Computed values

| Crystal | Symmetry | System | Method | Remark | Result |
|---|---|---|---|---|---|
| YSc5N6 | C2/m | free holes | HSE06 with spin–orbit coupling | - | S (900 K, doping 1e+18 cm⁻³) 523 μV/K; S (900 K, doping 1e+19 cm⁻³) 446 μV/K; S (900 K, doping 1e+20 cm⁻³) 255 μV/K; S (900 K, doping 1e+21 cm⁻³) 98 μV/K |
| Ba6SrZr(BO3)6 | R-3 | free holes | r²SCAN with spin–orbit coupling | The holes are so heavy that they may hop rather than move in bands, which the calculation assumes | S (900 K, doping 1e+18 cm⁻³) 827 μV/K; S (900 K, doping 1e+19 cm⁻³) 629 μV/K; S (900 K, doping 1e+20 cm⁻³) 430 μV/K; S (900 K, doping 1e+21 cm⁻³) 231 μV/K |
| Ti(CO3)2 | P21/c | mobile electrons | HSE06 with spin–orbit coupling | - | S (900 K, doping 1e+18 cm⁻³) -640 μV/K; S (900 K, doping 1e+19 cm⁻³) -442 μV/K; S (900 K, doping 1e+20 cm⁻³) -250 μV/K; S (900 K, doping 1e+21 cm⁻³) -100 μV/K |
| Sr3LaTa3O12 | R3m | free holes | r²SCAN with spin–orbit coupling | - | S (900 K, doping 1e+18 cm⁻³) 842 μV/K; S (900 K, doping 1e+19 cm⁻³) 644 μV/K; S (900 K, doping 1e+20 cm⁻³) 446 μV/K; S (900 K, doping 1e+21 cm⁻³) 248 μV/K |
| MgBeTe2 | Pmn21 | mobile electrons | r²SCAN with spin–orbit coupling | - | S (900 K, doping 1e+18 cm⁻³) -584 μV/K; S (900 K, doping 1e+19 cm⁻³) -389 μV/K; S (900 K, doping 1e+20 cm⁻³) -213 μV/K; S (900 K, doping 1e+21 cm⁻³) -85 μV/K |
| As2S5 | Fdd2 | mobile electrons | HSE06 with spin–orbit coupling | - | S (900 K, doping 1e+18 cm⁻³) -709 μV/K; S (900 K, doping 1e+19 cm⁻³) -511 μV/K; S (900 K, doping 1e+20 cm⁻³) -314 μV/K; S (900 K, doping 1e+21 cm⁻³) -126 μV/K |
| BaSrCaMgSi2O8 | P3m1 | mobile electrons | r²SCAN with spin–orbit coupling | - | S (900 K, doping 1e+18 cm⁻³) -541 μV/K; S (900 K, doping 1e+19 cm⁻³) -345 μV/K; S (900 K, doping 1e+20 cm⁻³) -169 μV/K; S (900 K, doping 1e+21 cm⁻³) -99 μV/K |
| Bi2Te2O7 | C2/m | free holes | HSE06 with spin–orbit coupling | - | S (900 K, doping 1e+18 cm⁻³) 745 μV/K; S (900 K, doping 1e+19 cm⁻³) 547 μV/K; S (900 K, doping 1e+20 cm⁻³) 349 μV/K; S (900 K, doping 1e+21 cm⁻³) 152 μV/K |
| NaBr·2H2O | P21/c | mobile electrons | r²SCAN with spin–orbit coupling | - | S (900 K, doping 1e+18 cm⁻³) -530 μV/K; S (900 K, doping 1e+19 cm⁻³) -333 μV/K; S (900 K, doping 1e+20 cm⁻³) -154 μV/K |
| HfZrO4 | I41/a | mobile electrons | r²SCAN with spin–orbit coupling | - | S (900 K, doping 1e+18 cm⁻³) -746 μV/K; S (900 K, doping 1e+19 cm⁻³) -548 μV/K; S (900 K, doping 1e+20 cm⁻³) -356 μV/K; S (900 K, doping 1e+21 cm⁻³) -192 μV/K |
| Lu3ScO6 | R-3 | electrons | HSE06 with spin–orbit coupling | - | S (900 K, doping 1e+18 cm⁻³) -534 μV/K; S (900 K, doping 1e+19 cm⁻³) -337 μV/K; S (900 K, doping 1e+20 cm⁻³) -155 μV/K |
| Mg(NO3)2·2H2O | P21/c | free holes | HSE06 with spin–orbit coupling | The holes are so heavy that they may hop rather than move in bands, which the calculation assumes | S (900 K, doping 1e+18 cm⁻³) 870 μV/K; S (900 K, doping 1e+19 cm⁻³) 671 μV/K; S (900 K, doping 1e+20 cm⁻³) 473 μV/K; S (900 K, doping 1e+21 cm⁻³) 273 μV/K |
| RbSc3F10 | Pmma | mobile electrons | r²SCAN with spin–orbit coupling | - | S (900 K, doping 1e+18 cm⁻³) -815 μV/K; S (900 K, doping 1e+19 cm⁻³) -616 μV/K; S (900 K, doping 1e+20 cm⁻³) -418 μV/K; S (900 K, doping 1e+21 cm⁻³) -222 μV/K |
| SrTiV2O8 | C2/m | mobile electrons | HSE06 with spin–orbit coupling | - | S (900 K, doping 1e+18 cm⁻³) -678 μV/K; S (900 K, doping 1e+19 cm⁻³) -480 μV/K; S (900 K, doping 1e+20 cm⁻³) -283 μV/K; S (900 K, doping 1e+21 cm⁻³) -100 μV/K |
| BaCaAs2O7 | P-1 | free holes | r²SCAN with spin–orbit coupling | The holes are so heavy that they may hop rather than move in bands, which the calculation assumes | S (900 K, doping 1e+18 cm⁻³) 835 μV/K; S (900 K, doping 1e+19 cm⁻³) 637 μV/K; S (900 K, doping 1e+20 cm⁻³) 438 μV/K; S (900 K, doping 1e+21 cm⁻³) 240 μV/K |
| TlCuHfSe3 | Cmcm | mobile electrons | HSE06 with spin–orbit coupling | - | S (900 K, doping 1e+18 cm⁻³) -714 μV/K; S (900 K, doping 1e+19 cm⁻³) -538 μV/K; S (900 K, doping 1e+20 cm⁻³) -341 μV/K; S (900 K, doping 1e+21 cm⁻³) -144 μV/K |
| Bi2O2(SeO4) | Ccce | free holes | r²SCAN with spin–orbit coupling | - | S (900 K, doping 1e+18 cm⁻³) 788 μV/K; S (900 K, doping 1e+19 cm⁻³) 590 μV/K; S (900 K, doping 1e+20 cm⁻³) 392 μV/K; S (900 K, doping 1e+21 cm⁻³) 196 μV/K |
| C10H8CdN2O4S | P-421m | mobile electrons | HSE06 with spin–orbit coupling | The electrons are so heavy that they may hop rather than move in bands, which the calculation assumes | S (900 K, doping 1e+18 cm⁻³) -758 μV/K; S (900 K, doping 1e+19 cm⁻³) -559 μV/K; S (900 K, doping 1e+20 cm⁻³) -360 μV/K; S (900 K, doping 1e+21 cm⁻³) -151 μV/K |
| Sc2O2Te | I4/mmm | electrons | HSE06 with spin–orbit coupling | - | S (900 K, doping 1e+18 cm⁻³) 220 μV/K; S (900 K, doping 1e+19 cm⁻³) 85 μV/K; S (900 K, doping 1e+20 cm⁻³) -258 μV/K; S (900 K, doping 1e+21 cm⁻³) -98 μV/K |
| Rb2Se3 | Cmc21 | electrons | r²SCAN with spin–orbit coupling | The undoped crystal's own electrons and holes change the coefficient by 10 μV/K or more up to 10¹⁸ per cm³ at 900 K, and the second set's often at heavier doping and lower temperature too. Those values hang on the gap, and on giving electrons and holes the same relaxation time. r2SCAN usually makes a gap too narrow. HSE06 gives these bands a gap of 1.55 eV | S (900 K, doping 1e+18 cm⁻³) -545 μV/K; S (900 K, doping 1e+19 cm⁻³) -415 μV/K; S (900 K, doping 1e+20 cm⁻³) -224 μV/K; S (900 K, doping 1e+21 cm⁻³) -62 μV/K |
| CaSb2Te4 | R-3m | mobile electrons | r²SCAN with spin–orbit coupling | The undoped crystal's own electrons and holes change the coefficient by 10 μV/K or more up to 10¹⁸ per cm³ at 600 K and up to 10¹⁹ at 900 K, and the second set's often at heavier doping and lower temperature too. Those values hang on the gap, and on giving electrons and holes the same relaxation time. r2SCAN usually makes a gap too narrow. HSE06 gives these bands a gap of 0.53 eV | S (900 K, doping 1e+18 cm⁻³) -109 μV/K; S (900 K, doping 1e+19 cm⁻³) -251 μV/K; S (900 K, doping 1e+20 cm⁻³) -164 μV/K; S (900 K, doping 1e+21 cm⁻³) -78 μV/K |
| Cs2NaErF6 double perovskite | - | free holes | r²SCAN with spin–orbit coupling | The holes are so heavy that they may hop rather than move in bands, which the calculation assumes | S (900 K, doping 1e+18 cm⁻³) 948 μV/K; S (900 K, doping 1e+19 cm⁻³) 750 μV/K; S (900 K, doping 1e+20 cm⁻³) 552 μV/K; S (900 K, doping 1e+21 cm⁻³) 353 μV/K |
| BaY2F8 | C2/m | electrons | r²SCAN with spin–orbit coupling | - | S (900 K, doping 1e+18 cm⁻³) -742 μV/K; S (900 K, doping 1e+19 cm⁻³) -544 μV/K; S (900 K, doping 1e+20 cm⁻³) -349 μV/K; S (900 K, doping 1e+21 cm⁻³) -174 μV/K |
| In6MoO12 | R-3 | free holes | HSE06 with spin–orbit coupling | The holes are so heavy that they may hop rather than move in bands, which the calculation assumes | S (900 K, doping 1e+18 cm⁻³) 916 μV/K; S (900 K, doping 1e+19 cm⁻³) 718 μV/K; S (900 K, doping 1e+20 cm⁻³) 520 μV/K; S (900 K, doping 1e+21 cm⁻³) 323 μV/K |